TASK run on O vacancy with added F near the Al2O3/As-terminated In0.5Ga0.5As(001) interface, a-Al2O3 region, 1.8 Å from interface 1 (top face of As-terminated In0.5Ga0.5As(001) facing Al2O3) (remark: one site in one model; a metastable level in HSE06; the same calculation in HSE06 missed its lab check) finished: trap energy ET − EV for the +1/0 transition, with respect to the In0.5Ga0.5As valence band = 0.43 eV, trap energy ET − EV for the 0/-1 transition, with respect to the In0.5Ga0.5As valence band = 0.58 eV
HSE06 run on Ga-vacancy defect near the interface of a pseudomorphically strained In0.5Ga0.5As epilayer on InP(001), d = 2.3 Å from interface 1 into In0.5Ga0.5As, NN: 4 As (remark: one site in one model; a metastable level; the defect moves or rebonds away from this site; not converged with the cell's size; this method missed its lab check) finished: trap energy ET − EV for the -1/-2 transition, with respect to the In0.5Ga0.5As valence band = 0.19 eV, energy from the -1/-2 defect transition level up to the In0.5Ga0.5As CBM = 0.32 eV, trap energy ET − EV for the -1/-2 transition, with respect to the InP valence band = 0.66 eV, energy from the -1/-2 defect transition level up to the InP CBM = 0.66 eV